compound, system, method, remark, In Bader charge [e], sum of the Bader charges of the ligands [e], In atom outward displacement [angstrom], bond length from the In atom to its nearest bonded surface atom [angstrom], number of unbroken bonds between the In atom and the surface
(01-12) surface of InF3, "top In atom (originally bonded to 6 F) carrying 1 NMe3, surface unit cell of 1.17 nm²", r2SCAN+rVV10, a state may be metastable, 2.15, 0.22, 0.23, 2.04, 5